Computed values

NaCaYF6 [P3] was studied in HSE06, where its electron effective mass equals 0.58 m_e.

Na3TlI4 [Cmmm, orthorhombic] was studied in LDA, where its electron effective mass equals 0.42 m_e.

thallium hexafluorophosphate [R-3, rhombohedral] was studied in r²SCAN+SOC, where its electron effective mass equals 0.99 m_e.

SiAsS [P-1] was studied in vdW-DF3-opt1, where its electron effective mass equals 0.44 m_e.

Cs2SeF2Br3Cl [Fmm2, orthorhombic] was studied in PBEsol, where its electron effective mass equals 0.65 m_e.

Within PBEsol, RbGaO2 [I-42d, tetragonal] is found to have an electron effective mass of 0.35 m_e.

Within HSE06, In2GeS [I-42d, tetragonal] is found to have an electron effective mass of 0.05 m_e.

Within PBEsol, RbNaZnO2 [C2/m, monoclinic] is found to have an electron effective mass of 0.28 m_e.

Within MS2, Pb2SnF8 [C2/m, monoclinic] is found to have an electron effective mass of 0.85 m_e.

Within PBEsol, Cd4SrO5 [I4/m, tetragonal] is found to have an electron effective mass of 0.18 m_e.

Within GFN1-xTB (tight binding), B4P3N [Imm2, orthorhombic] is found to have an electron effective mass of 0.44 m_e.

Within PBEsol, Na2SrAsF [P4/mmm, tetragonal] is found to have an electron effective mass of 0.12 m_e.